DFT results

When gaseous Ni(CO)2(NMe3) (name: dicarbonyl(trimethylamine)nickel) is calculated with ωB97M-V without VV10//ωB97X-D3(BJ), the electric dipole moment is 5.15 D. We ran B2GP-PLYP-D3(BJ)//ωB97X-D3(BJ) on gaseous SiMeCl (name: chloro(methyl)silicon) (remark: not checked against measurements) and found that its vertical ionization potential is 8.89 eV, its adiabatic ionization energy is 8.46 eV, its EA (vertical) is 0.62 eV and its vertical detachment energy (VDE) of the anion is 0.97 eV. When one He atom in HfAl2O5 with an amorphous structure (one cell's bottleneck, TS, ring atoms: 4 Al + 4 O, center to nearest atom of undisturbed glass: 1.26 Å, shortest contact: He–Al 1.84 Å) is calculated with r2SCAN+rVV10 (remark: a learned potential made the glass; bonds of the glass change), the highest harmonic frequency of the guest (host atoms fixed) is 950 1/cm and the 2nd highest harmonic vibrational wavenumber of the guest in the rigid glass is 500 1/cm. When the aqueous cleavage of the Al-O bond of Al(OH)2(H2O)-OSi(OH)3 (a cluster model of a silicate of Al) by Cl⁻ (3 further explicit waters, etchant at 1 mol/L, a path on which the metal first binds the new group) is calculated with ωB97M-V/C-PCM//B3LYP-D4 (remark: this method missed its lab check; the change with temperature is unreliable; the metal has fewer neighbors than in many solids, so may react far more easily than its film; the metal may hold too few waters; ωB97M-V's barriers on metals are below measured ones; forms with a further bridge, which can be much lower, were left out), the log10 of the Eyring rate constant per bond (s⁻¹) at 80 °C and 1 M etchant is 5.1. When gaseous SiH⁻ (triplet, anion of: silylidyne radical) is calculated with B2GP-PLYP-D3(BJ)//ωB97X-D3(BJ) (remark: the singlet is spin-contaminated, so the true gap is probably about twice this), the electronic energy of the singlet state with respect to the triplet state is 0.22 eV. We ran vdW-DF2 on MoOCl4 on p(2×2)-O/Ru(0001), 0.25 ML O in hcp hollows (coverage 0.99 per nm², reacted: split into MoOCl3 (on O and Ru) and Cl (on Ru), 1 Mo-Cl bond opened) (remark: not checked against measurements; other products may be lower) and found that its reaction energy for chemisorption from the gas, with reaction at the surface (negative = exothermic) is -2.68 eV. When CaZn2Al2 [I4/mmm] (after r2SCAN structural relaxation) is calculated with r²SCAN, the Fermi velocity averaged over the Fermi surface is 9.70 ×10⁵ m/s. When a Zn atom (bonded to 4 O; to 5 O without the defect; 2.59 Å from the defect) at an O vacancy (charge 0; the missing O was bonded to 1 In, 1 Ga and 2 Zn; nearest metals In at 1.4 Å, Zn at 1.8 Å, Zn at 2.6 Å, Ga at 3.0 Å and Ga at 3.6 Å) in amorphous mixed oxide of indium, gallium and zinc in the atomic proportions 3:1:2 is calculated with LAK on r2SCAN geometries (remark: such values missed their lab check; a learned potential made the glass), the ⁶⁷Zn quadrupolar coupling constant C_Q is -12.4 MHz. When the gas-phase dissociative ionization e⁻ + Si(NEtMe)(OMe)2 → Si(NEtMe)(OMe) + OCH3⁺ (rearranged) + 2 e⁻ is calculated with B2GP-PLYP-D3(BJ)//ωB97X-D3(BJ) (remark: not checked against measurements), the 0 K thermochemical threshold energy is 9.96 eV. When an Y_Si center in 4H-SiC (4H polytype, charge 0, spin 1/2, on the quasi-cubic site of Si, about Cs symmetry, nucleus: C with 4 Si at 1.86 to 1.90 Å, 2.72 Å from the atom with the most spin, mean of 2 alike) is calculated with HSE06, the smallest-magnitude principal value of the ¹³C hyperfine tensor is 7.17 MHz, the ¹³C hyperfine tensor eigenvalue with the second-largest absolute value is 7.32 MHz, the ¹³C hyperfine principal value Azz (largest in magnitude) is 27.8 MHz and the core-polarization contribution to the ¹³C isotropic hyperfine coupling constant is -7.27 MHz. When the second transition state in the aqueous cleavage of the Si-Si bond of Si(OH)3-SiH3 (a cluster model of silicon) by water (3 further explicit waters, in pure water, associative path; at this point: Si-Si breaks and H transfer) is calculated with ωB97M-V/SMD//B3LYP-D4, the Si-Si WBO (bond to leaving group) is 0.30, the net atomic charge of the silicon centre from intrinsic atomic orbitals is 1.83 e and the intrinsic atomic orbital (IAO) charge of the departing silicon is -0.22 e. When a wurtzite Al0.67Sc0.33N(0001) film sandwiched between two Pt(111) electrodes under short-circuit boundary conditions (8 cation planes thick, ordered alloy with zigzag chains of the rarer cation, fcc Pt strained to fit the film, abrupt single-domain model, with 1/3 N added for each outermost cation at its top interface, polarized toward the top interface) is calculated with RPBE on r2SCAN+rVV10 geometries (remark: not checked against measurements), the out-of-plane electric field Ez inside the film (negative if antiparallel to P) is 1.9 MV/cm.